First-principles data

| formula | symmetry | system | functional | remark | specific surface energy [J m⁻²] |
|---|---|---|---|---|---|
| thallium indium bromide (Tl4InBr5) | No. 87 | (110) face, 14.6-Å-thick slab | r2SCAN+SOC | doubtful: it includes the strain energy of another functional's geometry | 0.12 |